zinc-blende GaAs (F-43m), O on As's site, charge -1, O relaxed off the site, no free-carrier scattering, 1e20 defects/cm³ by r2SCAN + T-matrix and Boltzmann transport (remark: this method missed its lab check on dopants that give free carriers; the defect's scattering is probably a little low; rough, as a distortion around the defect is nearly unstable) => phonon thermal conductivity at 300 K with defect-induced force-constant changes but no mass difference 13.3 W m-1 K-1
Al_Si in the TaN(001)/a-SiO₂/TaN(001) stack with 4.0 excess O per nm², distance 2.4 Å to the electrode's outermost atomic plane, interface 1, bonds to 4 O, 8.0×10¹³ cm⁻² by HSE06 hybrid DFT (remark: one site in one model; the defect moves or rebonds away from this site; includes another atom's leaving its site; a hybrid's energy for a metal is a doubtful reference; not checked against measurements) => formation energy at the electrode's Fermi level (against fcc Al and Si) -0.88 eV